According to hybrid DFT (HSE06), an O vacancy with added H near the interface of amorphous HfO2 on amorphous InGaZn4O7 (0.6 Å into the amorphous InGaZn4O7 from interface 1) (remark: one site in one model; a nearby site is lower; a lower state of another sort isn't counted; includes a wider rearrangement of the stack; a lower structure may be missing; the passivant doesn't stay bonded at the defect; binding against interstitial H probably comes from the glass's unlike sites, not an attraction; its depth differs with its charge; not checked against measurements) has a binding energy relative to interstitial H 5.8 Å into amorphous InGaZn$_{4}$O$_{7}$, bound positive, midgap Fermi level of amorphous InGaZn$_{4}$O$_{7}$ of 1.53 eV.
At the hybrid DFT (HSE06) level, P42/nmc tetragonal Hf$_{0.5}$Zr$_{0.5}$O$_{2}$, Cr on 18.8% of cation sites, compensating O vacancies on 4.69% of O sites (cell and ions relaxed to zero stress, single Hf$_{13}$Zr$_{13}$Cr$_{6}$O$_{61}$ SQS cell) (remark: not checked against measurements; the tetragonal cell is distorted, and is tetragonal only on average) shows a calculated band gap E$_{g}$ (counting any defect levels) of 3.35 eV.
At the ωB97M-V/SMD//B3LYP-D4 level, the third transition state in the aqueous cleavage of the Si-C bond of SiF3-CH3 (a cluster model of a low-k organosilicate) by F⁻ (1 further explicit water, etchant at 1 mol/L, associative path; at this point: Si-C breaks and H transfer) shows a WBI(Si–C_leaving) of 0.37, an IAO charge on the central Si atom of 1.98 e and an IAO-derived partial atomic charge on the C being displaced of -0.92 e.
At the LAK on r2SCAN geometries level, an O atom (bonded to 1 In and 3 Zn; 3.05 Å from the defect) at interstitial H (charge -1; as a hydroxyl; nearest metals Zn at 2.2 Å, In at 2.4 Å, In at 2.6 Å, In at 2.7 Å and Ga at 3.0 Å) in In-Ga-Zn oxide (amorphous, 3:1:2 metal atomic ratio) (remark: such values missed their lab check; a learned potential made the glass; metals trap two of the electrons, and in HSE06 such forms are almost never as stable as charge +1) shows a C_Q(¹⁷O) of -1.62 MHz.
According to ωB97X-D3(BJ), the reactant complex of the gas-phase reaction HfCp2Cl2 + SiF(OH)(OSiH3)2 → Hf(OSiF(OSiH3)2)CpCl2 + CpH (singlet; second reactant: a molecular model of a silanol beside a fluoride; surface modeled: silica) has a length of the Hf–C bond that is cleaved in the reaction of 2.48 Å, a hafnium-carbon bond order from Mayer analysis for the bond that the reaction breaks of 1.88, a length of the H–O bond that is cleaved in the reaction of 0.97 Å, a hydrogen-oxygen bond order from Mayer analysis for the bond that the reaction breaks of 0.89, a d(Hf–O) for the bond formed by the reaction of 4.39 Å and a hafnium-oxygen bond order from Mayer analysis for the bond that the reaction forms of 0.00.
At the rev-vdW-DF2 level, an ordered monolayer of the thiol C2H6S (R-SH → RS* + H*, R = ethyl, H* on a surface anion) on pristine m-HfO$_{2}$($\bar{1}$11) (4.58 molecules/nm², 2 per cell) (remark: protons moved, so the layer isn't quite the equation's product) shows an average number of molecule–surface bonds of 1 per molecule and an avg. bond length, adsorbate S to substrate Hf of 2.69 Å.
According to r2SCAN+rVV10//rev-vdW-DF2, CH$_{3}$CH$_{2}$OH* dissociation to CH$_{3}$CH$_{2}$O* + H* at the (111) surface of nickel (remark: the same calculation in rev-vdW-DF2 missed its lab check) has a forward barrier E$_{a}$,fwd, referenced to the adsorbed reactant of 0.93 eV and an E$_{a}$,app (from the gas-phase reactant) of 0.09 eV.
At the DFT (r2SCAN) level, tetragonal ZrO$_{2}$ (P42/nmc) whose cation sites are 6.25% La and 3.12% Ti and whose O sites are 1.56% vacant for charge compensation (cell and ions relaxed to zero stress, single Zr$_{29}$La$_{2}$TiO$_{63}$ SQS cell) (remark: not checked against measurements) shows a pseudocubic short-axis length of 5.131 Å, a median of the three pseudocubic lattice parameters of 5.138 Å and a long-axis lattice parameter of the pseudocubic cell of 5.227 Å.
At the PBE0-D3(BJ)//ωB97X-D3(BJ) level, the gas-phase dissociative ionization e⁻ + ZrCp(NMe2)2 → ZrCp(NMe2)⁺ (rearranged) + NMe2 + 2 e⁻ (remark: not checked against measurements) shows a thermochemical reaction threshold ΔE(0 K) of 8.88 eV.
At the ωB97M-V//ωB97X-D3(BJ) level, the gas-phase dissociation LaMe → La + CH3 (remark: not checked against measurements; an atom's spin-orbit lowering may be too small) shows a BDE at 0 K of 2.67 eV.
According to transition-state theory on HSE06-D3(BJ)//r2SCAN+rVV10, the reaction O-H* + Zr(NMe2)4 → O-Zr(NMe2)3* + HNMe2 (Zr(NMe2)4 = tetrakis(dimethylamido)zirconium) at a full inhibitor layer of acetic acid (bound by AcOH + OH* → C2H3O2* + H2O; 4.5 per nm²), less one molecule per cell, on hydroxylated monoclinic ZrO$_{2}$($\bar{1}$11) with 4.5 bridging OH nm⁻² (1.33 nm² supercell, gas pressure 10 Pa) (remark: not checked against measurements; an unconfirmed saddle; with estimated vibrations) has a log10 of the net turnover frequency in s⁻¹ at 150 °C, neglecting competing reactions of 4.2, a log10 of the net turnover frequency in s⁻¹ at 250 °C, neglecting competing reactions of 4.1 and a log10 of the net turnover frequency in s⁻¹ at 350 °C, neglecting competing reactions of 3.4.
According to transition-state theory on optB88-vdW//r2SCAN+rVV10, the reaction Mo(PhEt)2 → Mo(PhEt)* + PhEt* (Mo(PhEt)2 = bis(ethylbenzene)molybdenum) at a full inhibitor layer of butylphosphonic acid (bound by BuPO3H2 → PC4H10O3* + ½ H2; 5.9 per nm²), less one molecule per cell, on bare molybdenum(110) (1.54 nm² supercell, gas pressure 10 Pa) (remark: not checked against measurements; a structure isn't fully relaxed; a surface atom is drawn up, over an unknown barrier; from a constrained structure, not a true saddle; its electronic state is in doubt; the final products' energy is unknown; the inhibitors move aside, over an unknown barrier; the reference layer relaxed to a lower form; with estimated vibrations) has a log10 of the net turnover frequency in s⁻¹ at 150 °C, neglecting competing reactions of -93.9, a log10 of the net turnover frequency in s⁻¹ at 250 °C, neglecting competing reactions of -76.1 and a log10 of the net turnover frequency in s⁻¹ at 350 °C, neglecting competing reactions of -64.0.
At the PBEsol on r2SCAN geometries level, Li impurity in Ta$_{2}$N in No. 162 (rich limits from the elemental reference phases or the onset of spontaneous vacancy formation, neglecting secondary compound phases) (remark: not checked against measurements) shows an equilibrium activation energy for diffusion by the interstitial mechanism, relative to its most stable site (Ta-rich limit) of 4.64 eV and an equilibrium activation energy for diffusion by the interstitial mechanism, relative to its most stable site (N-rich limit) of 6.23 eV.
At the ωB97M-V//ωB97X-D3(BJ) level, the gas-phase dissociative ionization e⁻ + ZnCl(NEtMe) → Zn(NEtMe) + Cl⁺ + 2 e⁻ (remark: not checked against measurements) shows a thermochemical reaction threshold ΔE(0 K) of 17.64 eV.
At the HSE06 on r2SCAN+rVV10 geometries level, polar Pca2₁ ZrO$_{2}$ containing Mn on 6.25% of cation sites together with compensating O-site vacancies on 3.12% of O sites (stress-free, single Zr$_{30}$Mn$_{2}$O$_{62}$ special quasirandom structure, collective polarization reversal through the Pbcm intermediate with oxygen crossing the cation planes) shows a calculated band gap E$_{g}$ (at the transition state) of 3.62 eV.
At the PBE0-D3(BJ) level, gaseous PCl2(NEtMe) shows a permanent electric dipole moment of 3.50 D, a highest occupied molecular orbital (HOMO) energy of -7.39 eV, a calculated energy difference between the LUMO and the HOMO of 6.61 eV, a zero-point energy (ZPE) of 302.3 kJ/mol, a S°_298 of 411 J/(mol K) and a strongest IR band position (harmonic) of 467 cm⁻¹.